## EI fragmentation Si(SH)3 + e⁻ → [SH]⁺ + Si(SH)2 + 2e⁻ (gas phase)
r²SCAN-D4//ωB97X-D3(BJ) results
remark: not checked against measurements
thermochemical threshold Eth(0 K): 12.50 eV

## Pt5TlSi [P4/mmm], DFT-r2SCAN optimised crystal structure
r²SCAN + spin-orbit coupling + Boltzmann transport with a constant relaxation time results
remark: the same calculation in r2SCAN missed its lab check on Hall coefficients for a constant mean free path
ordinary low-field Hall coefficient RH for B ∥ a at 295 K (negative for electrons): 6.18 ×10⁻¹⁰ m³/C
normal Hall coefficient at 295 K in a weak magnetic field parallel to c (negative for n-type conduction): 2.61 ×10⁻¹⁰ m³/C
direction-averaged ordinary low-field Hall coefficient RH at 295 K (negative for electrons): 4.99 ×10⁻¹⁰ m³/C

## bixbyite In2O3, pair made of an interstitial hydrogen atom and an interstitial fluorine atom (H_i–F_i), lowest-energy configuration for each charge state
HSE06 results
remark: not checked against measurements
lowest eigenvalue of the elastic dipole tensor in charge state 0 (positive for lattice expansion): 6.1 eV
intermediate eigenvalue of the elastic dipole tensor in charge state 0 (positive for lattice expansion): 11.5 eV
maximum eigenvalue of the elastic dipole tensor Pij for q = 0 (positive = expansive): 14.6 eV

## a-InGaZnO4 at a low density of 5.53 g/cm³, Zn atom (bonded to 4 O; 3.46 Å from the defect) at interstitial H (charge -1; as a hydroxyl; nearest metals Zn at 2.4 Å, Zn at 2.4 Å, Ga at 2.5 Å, In at 2.9 Å and Ga at 2.9 Å)
HSE06 on r²SCAN geometries results
remark: such values missed their lab check; a learned potential made the glass; metals trap two of the electrons, and in HSE06 such forms are almost never as stable as charge +1; includes a lasting rearrangement of the glass
⁶⁷Zn quadrupolar coupling constant C_Q: 17.4 MHz

## amorphous In-Ga-Zn-O (In:Ga:Zn = 2:1:2), Zn atom (bonded to 4 O at 1.92 to 2.02 Å), undefected host, quenched structure no. 1
r2SCAN results
remark: such values missed their lab check; a learned potential made the glass
⁶⁷Zn quadrupolar coupling constant C_Q: 21.9 MHz
electric-field-gradient (EFG) asymmetry η: 0.15

## β-Si3N4(0001) termination carrying 6.0 NH2 + 6.0 NH per nm², Cl atom (in CH3AlCl; bonded to Al; accepting 3 H bonds from N) of the adsorbed product of the step N-H* + AlMe2Cl → N-AlMeCl* + CH4, at a coverage of 0.67/nm²
r²SCAN ΔSCF on r²SCAN+rVV10 geometries results
remark: not checked against measurements; the product may have lower forms
core-level Cl 2p3/2 binding-energy shift (relative to Cl bonded to Al in gaseous AlMe2Cl): -2.72 eV
initial-state part of the Cl 2p3/2 shift (relative to Cl bonded to Al in gaseous AlMe2Cl): -1.36 eV
final-state (screening) part of the Cl 2p3/2 shift (relative to Cl bonded to Al in gaseous AlMe2Cl): -1.36 eV

## gas-phase reaction WCl3(OiPr)3 → WCl3(OiPr)2 + OiPr
a collision-limit estimate on PBE0-D3(BJ) results
remark: not checked against measurements
log10 k∞ (s⁻¹), upper bound, 200 °C: -11.0
log10 k∞ (s⁻¹), upper bound, 300 °C: -5.5
log10 k∞ (s⁻¹), upper bound, 400 °C: -1.6

## MoO2I2 on the (111) surface of molybdenum
rev-vdW-DF2 results
remark: this method missed its lab check on binding energies; a bond is so stretched that an adsorbate may be little more than its pieces; some starts fell apart, so it may be short-lived
ΔG_ads (harmonic approximation, 200 °C, 10 Pa): -5.82 eV
ΔG_ads (harmonic approximation, 300 °C, 10 Pa): -5.52 eV
ΔG_ads (harmonic approximation, 400 °C, 10 Pa): -5.23 eV

## a-HfO2 (6.7 OH/nm²), reaction OH* + PhPO3H2 → C6H6O3P* + H2O (with further changes of bonds; PhPO3H2 = phenylphosphonic acid), slab cell with a surface area of 1.19 nm²
r²SCAN+rVV10 results
remark: one patch of a glass that a learned potential made
Bader charge on the reacting H atom in the transition state: 0.65 e

## hcp Ru(10-10) with one surface Ru vacancy per cell, cut with its top layer 0.78 Å above the next, 92 Å² surface cell
PBEsol + Boltzmann transport results
remark: the same calculation in r2SCAN missed its lab check
degree of diffuse electron scattering, 1 - p (0 when purely specular): 0.679
resistivity size-effect coefficient per surface, Δρ × t, thick-film limit, average over current directions: 4.61 μΩ cm nm
excess resistivity × film thickness per surface, thick-film limit, for current flow along [1-210]: 6.00 μΩ cm nm
excess resistivity × film thickness per surface, thick-film limit, for current flow along [0001]: 3.21 μΩ cm nm
defect cross-section for diffuse scattering: 21.7 Å²
resistivity-thickness product increment from surface defects, per unit areal density (1 nm⁻²), referenced to the clean surface: 1.47 μΩ cm nm

## aqueous GeH(GeH3)(OH)–H + F⁻ reaction (Ge–H scission, cluster model of germanium), 1 M etchant, 3 more waters treated explicitly, associative channel
ωB97M-V/SMD//B3LYP-D4 results
remark: this method missed its lab check; rough, as its top isn't a saddle; ωB97M-V's barriers for Ge and SiGe are far above those from measured etch rates
gas-phase electronic contribution to ΔG‡ at 25 °C: 38.3 kJ/mol
continuum solvation component of the Gibbs free energy barrier at 25 °C: 49.5 kJ/mol
vibrational zero-point term in the activation Gibbs energy at T = 25 °C: -0.1 kJ/mol
thermal correction to ΔH‡ at 25 °C (ZPE not included): -3.8 kJ/mol
−TΔ‡S (25 °C): 61.9 kJ/mol

## bare Pt(111), reaction MoO2Cl2 → MoO2Cl* + Cl* at a full inhibitor layer of acetylacetone (enol) (bound by Hacac → C5H7O2* + ½ H2; 2.4 per nm²), 1.67 nm² cell
optB88-vdW//r²SCAN+rVV10 results
remark: not checked against measurements; a higher saddle may lie on the way; an unconfirmed saddle; the inhibitors move aside, over an unknown barrier
ETS − E(separated reactants): -0.30 eV
activation energy from the adsorbed state: 0.49 eV
change in transition-state energy on inhibition, inhibited minus uninhibited, most favourable site on each surface: 0.81 eV

## CH3OH* → CH2OH* + H* on Al/Ir-terminated IrAl(110)
harmonic transition-state theory on RPBE//rev-vdW-DF2 results
log10(kf/s⁻¹) at 200 °C: 2.4
log10(kf/s⁻¹) at 300 °C: 4.0
log10(kf/s⁻¹) at 400 °C: 5.2
lg(k_rev/s⁻¹) at 300 °C, site-normalised, unit coverages: 2.9
log10 of the reactive sticking probability at 300 °C: -10.4

## tetragonal (P42/nmc) HfO2 with Sn on 25% of the cation sites, stress-free, one quasi-random Hf24Sn8O64 cell
HSE06 results
remark: not checked against measurements; the tetragonal cell is distorted, and is tetragonal only on average
shortest pseudocubic lattice parameter: 5.062 angstrom
pseudocubic lattice parameter bpc, with apc ≤ bpc ≤ cpc: 5.079 angstrom
long-axis lattice parameter of the pseudocubic cell: 5.313 angstrom

## the reaction TaCp(CO)4* → Ta(CO)4* + (Cp)* on Al-terminated Al3Ta(110)
optB88-vdW//rev-vdW-DF2 results
remark: this method puts whole depositions too far uphill
surface reaction energy ΔE, each adsorbate in its own cell: -1.07 eV

## reaction AlH(Cp)* → Al(Cp)* + H* on Al-terminated γ-TiAl(110)
rev-vdW-DF2 results
remark: this method missed its lab check
intrinsic activation energy of the surface step, from the adsorbed reactant: 0.50 eV